Computed values

rev-vdW-DF2 run on the reaction H2* + Br* → HBr* + H* on Si-terminated hexagonal MoSi2(10-11) (remark: DFT didn't follow the whole path) finished: H-H distance in the transition state (breaking bond) = 1.08 Å, H-Br distance in the transition state (forming bond) = 1.70 Å, magnitude of the transition state's imaginary frequency (rigid slab) = 650 cm-1, net Bader charge on the adsorbate in the transition state = -0.49 e, zero-point correction to the forward barrier = -0.05 eV
r2SCAN run on CaIn (space group Pm-3m), r2SCAN-relaxed structure (remark: the lattice has imaginary phonons at 295 K in one or more functionals) finished: mean Fermi velocity = 10.4 ×10⁵ m/s
r2SCAN run on low-density a-InGaZnO4 (ρ = 5.24 g/cm³), In atom (with a share of the trapped electrons; neighbours O at 2.09, 2.10, 2.30 and 2.31 Å; nearest metal In at 2.74 Å; 2.71 Å from the defect) at interstitial H (charge -1; as a hydroxyl; nearest metals Zn at 2.5 Å, In at 2.7 Å, In at 2.7 Å, Zn at 3.1 Å and In at 3.3 Å) (remark: a learned potential made the glass; it may ionize in a larger cell; metals trap two of the electrons, and in HSE06 such forms are almost never as stable as charge +1; includes a lasting rearrangement of the glass) finished: gain of s electrons in the atom's sphere (relative to the same atom without the defect) = 0.13
rev-vdW-DF2//r²SCAN+rVV10 run on atomic oxygen on bare m-HfO2(001), coverage of 0.95 nm⁻² (remark: not checked against measurements; the surface is metastable, as it has a lower form) finished: adsorption energy (negative if bound) = -3.22 eV, adsorption energy (against half a free O2 molecule) = -0.14 eV
LAK on r²SCAN geometries run on a-In-Ga-O (cation ratio In:Ga = 1:2), O atom (bonded to 2 In and 1 Ga; 3.50 Å from the defect) at interstitial H (charge +1; as a hydroxyl; nearest metals Ga at 2.5 Å, In at 2.6 Å, In at 2.6 Å, In at 2.9 Å and In at 2.9 Å) (remark: such values missed their lab check; a learned potential made the glass; includes a lasting rearrangement of the glass) finished: quadrupole coupling C_Q of ¹⁷O = 4.92 MHz
r²SCAN+rVV10 run on amorphous SiOCN containing 11 atomic percent hydrogen (modeled as Si40O40N18C10H14), reaction Si-N + HCl → Si-Cl + H-N of one molecule with one Si-N bond, N bound to 3 Si is displaced from Si with 2 O and 2 N ligands, at a single representative 1.81 Å bond forming Si–N–Si angles of 106° and 127° (remark: barely checked against measurements; the glass is a bond-switching model; probably about 0.2 eV too low, to judge by coupled cluster on molecules) finished: transition-state energy (relative to the free gas and the empty glass) = 1.41 eV, activation barrier (from the molecule's lowest state beside the bond) = 1.49 eV
r²SCAN+rVV10 run on NH2 on Ru(0001) with every fcc hollow filled by H, undissociated, 0.99 molecules/nm² (remark: at best metastable, as a reacted form is lower in r2SCAN+rVV10; a bond of the surface opens) finished: deformation energy of the surface = 1.04 eV, deformation energy of the adsorbate = 0.03 eV, interaction energy of the deformed adsorbate and surface = -3.14 eV, nonlocal dispersion term of the adsorption energy = -0.18 eV, zero-point energy change on adsorption = 0.21 eV, highest harmonic wavenumber of the adsorbate = 3517 cm-1
PBEsol run on monoclinic P21/c Hf0.5Zr0.5O2 with 6.25% cation-site Gd doping and 1.56% of O sites vacant for charge compensation, +2% biaxial strain relative to the polar phase's (111) plane, lowest-energy orientation for this phase, one Hf15Zr15Gd2O63 SQS cell (remark: not checked against measurements) finished: energy relative to the polar Pca21 film = -5.8 meV per formula unit
r²SCAN on r²SCAN+rVV10 geometries run on (0001)-oriented α-Al2O3 with its surface hydroxylated to 15.3 bridging OH per nm², surface O atom (bonded to H and 2 Al, and to Hf of the adsorbate; donating 2 H bonds to O; level with the adsorbate-free surface's top heavy atom; O-Al 1.86 to 2.09 Å, O-adsorbate Hf 2.25 Å) beside the adsorbed product of the step O-H* + HfI4 → O-HfI3* + HI, surface coverage 0.73 nm⁻² (remark: the product may have lower forms) finished: Bader charge of O (ground state) = -1.50 e, Bader charge of O (with the core hole, counting its charge) = -1.11 e
r2SCAN run on a-InGaZnO (In:Ga:Zn = 1:2:1), O atom (bonded to 1 In, 1 Ga and 1 Zn; 3.33 Å from the defect) at an O vacancy (charge 0; the missing O was bonded to 1 In, 2 Ga and 1 Zn; nearest metals Ga at 1.6 Å, In at 1.7 Å, Ga at 2.1 Å, Zn at 2.5 Å and Zn at 3.6 Å) (remark: not checked against measurements; a learned potential made the glass; with the core hole its sign may differ) finished: initial-state O 1s binding-energy shift (relative to its element's mean in the defect-free film) = -0.18 eV, initial-state O 1s binding-energy shift (relative to the same atom without the defect) = 0.04 eV
RPBE//rev-vdW-DF2 run on reaction Ru(tmm)(CO)3* → Ru(CH2C(CH)CH2)(CO)3* + H* on Ru/Si-terminated CsCl-type RuSi(110), tmm: trimethylenemethane (remark: this method puts whole depositions too far uphill) finished: reaction energy (each species adsorbed separately) = -0.07 eV
rev-vdW-DF2 run on α-cristobalite SiO2(101) surface with 4.9 single silanol groups per nm², band of the bend of OH bonded to Hf and Si (one mode per cell) at the reacting site after the step O-H* + HfBr4 → O-HfBr3* + HBr, supercell cross-section 1.6 nm² (remark: not checked against measurements; the product may have lower forms) finished: infrared intensity (per cell, field normal to the surface) = 110 km/mol